Calculated properties

Ni<sub>2</sub>ZrSi<sub>2</sub> (space group I4/mmm), vanadium dopant on a Si site, 1-in-10 replacement
functional: OFR2
remark: doubtful: it includes the strain energy of another functional's geometry
substitution energy: 2.75 eV

Al<sub>5</sub>Ni<sub>2</sub>Zr (space group I4/mmm), W<sub>Zr</sub> defect, 1-in-5 replacement
functional: HSE06
substitution energy: 2.23 eV

Ti<sub>6</sub>HfSiC<sub>4</sub> (space group P-6m2), Ag<sub>Ti</sub> defect (site 2 of 3), 1-in-24 replacement
functional: HSE06
substitution energy: 3.44 eV

Y<sub>8</sub>Ge<sub>3</sub>TeSe<sub>4</sub> (space group R-3m), Br<sub>Se</sub> defect (site 1 of 2), 1-in-8 replacement
functional: LDA
remark: doubtful: it includes the strain energy of another functional's geometry
substitution energy: 1.20 eV

ScMg<sub>15</sub> (space group P-6m2), Li<sub>Mg</sub> defect (site 3 of 5), 1-in-45 replacement
functional: SCAN+rVV10
remark: doubtful: it includes the strain energy of another functional's geometry
substitution energy: 0.04 eV

ZnCd<sub>3</sub>Se<sub>2</sub>Te<sub>2</sub> (space group Pm), Cl<sub>Se</sub> defect (next to 3 Cd and 1 Zn), 1-in-8 replacement
functional: HSE06
remark: doubtful: it includes the strain energy of another functional's geometry
substitution energy: 1.09 eV

K2HgSiTe4 (space group I-42m), In substituting for Hg, 1 in 4
functional: PBEsol
substitution energy: -0.08 eV

SnGe9 (space group Cm), P substituting for Ge (site 4 of 5), 1 in 27
functional: MACE-MPA-0 (machine-learned potential)
substitution energy: 0.14 eV

ordered Sr<sub>0.75</sub>Ca<sub>0.25</sub>Al<sub>2</sub> (space group R3m), K<sub>Sr</sub> defect (next to 12 Al, 3 Ca and 1 Sr), 1-in-12 replacement
functional: r²SCAN
remark: doubtful
substitution energy: 1.37 eV

Ga<sub>2</sub>In (space group Fd-3m), Sn<sub>Ga</sub> defect, 1-in-16 replacement
functional: PBEsol
remark: doubtful
substitution energy: 0.03 eV

FeTaB (space group P31m), O<sub>B</sub> defect (6-fold site), 1-in-9 replacement
functional: PBEsol
substitution energy: 0.42 eV

2H-niobium(IV) selenide (space group P6<sub>3</sub>/mmc), S<sub>Se</sub> defect, 1-in-16 replacement
functional: rev-vdW-DF2
substitution energy: -0.56 eV

SnNbS<sub>3</sub>Se (space group P3m1), Pb<sub>Sn</sub> defect (next to 6 S), 1-in-6 replacement
functional: HSE06+D3(BJ)
remark: doubtful: it includes the strain energy of another functional's geometry
substitution energy: 1.76 eV

In<sub>2</sub>Au<sub>4</sub>Pd (space group Cmmm), Cd<sub>In</sub> defect, 1-in-8 replacement
functional: PET-MAD-S 1.6 (machine-learned potential)
substitution energy: 0.05 eV

2H-barium nickel trioxide (space group P6<sub>3</sub>/mmc), Cd<sub>Ni</sub> defect, 1-in-6 replacement
functional: r²SCAN
substitution energy: 3.52 eV

cubic BaFeO3 (space group Pm-3m), Ge substituting for Fe, 1 in 7
functional: PBEsol
substitution energy: -0.75 eV

Zr2Sn3S5Se5 (space group P3m1), Br substituting for S (site 3 of 5), 1 in 15
functional: rVV10
substitution energy: -0.03 eV

GaCo<sub>2</sub>Sc<sub>3</sub> (space group P4/mmm), Ni<sub>Co</sub> defect, 1-in-8 replacement
functional: HSE06
remark: doubtful
substitution energy: -0.14 eV

HfP2S6 (space group Fdd2), Sn substituting for P, 1 in 8
functional: HSE06
remark: doubtful: it includes the strain energy of another functional's geometry
substitution energy: 2.06 eV

CsSnTe2S (space group P-1), Cl substituting for S, 1 in 6
functional: LDA
remark: doubtful: it includes the strain energy of another functional's geometry
substitution energy: -0.65 eV

In<sub>2</sub>Pt<sub>3</sub> (space group P6<sub>3</sub>/mmc), Ta<sub>In</sub> defect (site 2 of 3), 1-in-16 replacement
functional: PBEsol
substitution energy: 0.72 eV

Al<sub>3</sub>NiPtRu (space group P4mm), Pb<sub>Pt</sub> defect, 1-in-4 replacement
functional: r2SCAN+SOC
substitution energy: 4.77 eV

Pt8In2P (space group Cmmm), Cd substituting for In, 1 in 6
functional: r²SCAN
substitution energy: 0.79 eV

Y2MnSe4 (space group I4_1/amd), Ga replacing Mn, 1 out of 4
functional: MACE-MPA-0 (machine-learned potential)
substitution energy: 0.02 eV